First-principles data

4H-SiC [P63mc], Ni on C's site, 4H polytype, quasi-cubic (k) C site, charge +2, Ni relaxed off the site, like an interstitial beside a vacancy, no free-carrier scattering, 1e20 defects/cm³, averaged over directions by r2SCAN + T-matrix and Boltzmann transport (remark: this method missed its lab check on dopants that give free carriers) → lattice thermal conductivity κ_L at room temperature in the mass-only approximation for defect scattering 229 W/m-K